Calculated properties

We ran HISS on a complex of substitutional Be and a vacancy (BeC–VC) in diamond (C) (net spin moment: 1 μB for charge -1, 2 μB for charge -2) (remark: this method missed its lab check) and found that its (-/2-) CTL above the VBM is 2.76 eV and its (-/2-) CTL below the CBM is 3.26 eV.
We ran DD-RSH-CAM on substitutional I on the S site (IS) in stibnite Sb2S3 (Wyckoff position 4c, coordinated by 3 Sb at an average distance of 2.63 Å) (remark: this method missed its lab check) and found that its (+/-) CTL above the VBM is 1.40 eV and its (+/-) CTL below the CBM is 0.41 eV.
We ran DFT-HSE06 on a complex of substitutional F on the O site and a H interstitial (F_{O}–H_{i}) in sapphire (Al2O3) (net spin moment: 1 μB for charge +1, 0 μB for charge 0) (remark: one charge is never the lowest (negative U)) and found that its (+/0) CTL above the VBM is 3.95 eV and its donor ionization energy (+/0) is 4.16 eV.
When substitutional Ir on the Y site (IrY) in yttrium aluminum garnet (Al5Y3O12) is calculated with G₀W₀@r2SCAN + r2SCAN relaxation energies (remark: spin-orbit coupling matters here, and is left out; less sure for a partly filled d or f shell; the host's gap may be too narrow; not converged with the cell's size; not checked against measurements), the (2+/+) CTL above the VBM is 2.00 eV and the (-/2-) CTL above the VBM is 4.71 eV.
We ran r2SCAN+rVV10 with HSE06 band edges on Pd on Mo's site in 2H-MoSe2 [P63/mmc] (remark: less sure for a partly filled d or f shell; a charge may not be stable) and found that its (-/2-) CTL above the VBM is 1.26 eV and its (-/2-) CTL below the CBM is 0.13 eV.
When substitutional Sn on the Se site (SnSe) in ZnMgSe2 [#115] (atomically ordered alloy) is calculated with G₀W₀@r2SCAN + r2SCAN+rVV10 relaxation energies (remark: the host's gap may be too narrow; not converged with the cell's size; not checked against measurements), the (+/0) CTL above the VBM is 1.62 eV and the acceptor ionization energy (0/-) is 2.43 eV.
When an additional cobalt atom in the amorphous LaAlO3 matrix (average of the lowest-energy sites of the cells) is calculated with HSE06 on r2SCAN geometries (remark: not checked against measurements; a learned potential made the glass; an electronic state is unsure), the acceptor ionization energy (0/-) is 4.91 eV.
We ran r2SCAN+rVV10 with HSE06 band edges + a hydrogenic model with r2SCAN's band mass on substitutional C on the As site (CAs) in Al2SbAs [#115] (atomically ordered alloy) (remark: spin-orbit coupling matters here, and is left out; this method missed its lab check) and found that its acceptor ionization energy (0/-) is 0.05 eV and its (0/-) CTL below the CBM is 1.28 eV.
When a K interstitial (K_{i}) in Al8SbAs7 [#216] (atomically ordered alloy) is calculated with DD-RSH-CAM + a hydrogenic model with r2SCAN's band mass (remark: a lower state may be missing; this method missed its lab check), the (+/0) CTL above the VBM is 1.75 eV and the donor ionization energy (+/0) is 0.03 eV.
When C on Si's site next to C on Si's site in 4H-SiC [P63mc] (in its lowest form at each charge) is calculated with DFT-r2SCAN (remark: one charge would lose its carrier to a band; not checked against measurements), the (2+/+) CTL above the VBM is -0.29 eV, the pressure derivative of the (+2/+1) level position above the valence-band maximum is -4 meV/GPa and the pressure coefficient of the (+2/+1) transition level relative to the conduction band, as depth below the CBM is 6 meV/GPa.
We ran DFT-HSE06 on N on Si's site next to Zn on Si's site in diamond cubic Si [Fd-3m] (net spin 1 μB at charge 0 and 0 μB at charge -1) and found that its acceptor ionization energy (0/-) is 0.26 eV and its (0/-) CTL below the CBM is 0.88 eV.
When an extra Ir atom in hydrogenated amorphous silicon carbide (SiC:H) with 42% H (mean over cells' lowest sites) is calculated with PBEsol on r2SCAN geometries (remark: not checked against measurements; the glass is a bond-switching model; charge or spin leaves the guest in some cells), the (+/0) CTL above the VBM is 0.65 eV and the acceptor ionization energy (0/-) is 1.12 eV.
When Ag on C's site in Si2CN4 [Aea2] is calculated with DFT-HSE06 (remark: less sure for a partly filled d or f shell; the host's gap may be too narrow), the (+/0) CTL above the VBM is 1.44 eV, the donor ionization energy (+/0) is 4.34 eV, the acceptor ionization energy (0/-) is 2.09 eV, the (0/-) CTL below the CBM is 3.70 eV, the (-/2-) CTL above the VBM is 2.80 eV and the (-/2-) CTL below the CBM is 2.98 eV.
When an As self-interstitial (As_{i}) in GaAs (spin magnetic moments of 0 and 1 μB in charge states +1 and 0, respectively, metastable in charge state +1) is calculated with DD-r2SCAN, the (+/0) CTL above the VBM is 0.30 eV and the donor ionization energy (+/0) is 1.04 eV.
When Hf-substitutional Zn in freestanding ML 1T-HfS2 is calculated with dielectric-dependent range-separated hybrid r2SCAN (remark: such values missed their lab check), the (2+/0) CTL above the VBM is 0.74 eV, the (2+/0) CTL below the CBM is 2.31 eV, the ε(+2/0) − E_vac is -6.75 eV, the (0/2-) CTL above the VBM is 1.52 eV, the (0/2-) CTL below the CBM is 1.54 eV and the ε(0/-2) − E_vac is -5.98 eV.
When interstitial Au in FeSi-type RuSi [P213] is calculated with r2SCAN with HSE06 band edges (remark: an unsure finite-size correction; a lower state may be missing; spin-orbit coupling matters here, and is left out; less sure for a partly filled d or f shell; a charge may not be stable; this method missed its lab check), the (+/0) CTL above the VBM is 0.38 eV, the donor ionization energy (+/0) is 0.36 eV, the acceptor ionization energy (0/-) is 0.48 eV and the (0/-) CTL below the CBM is 0.26 eV.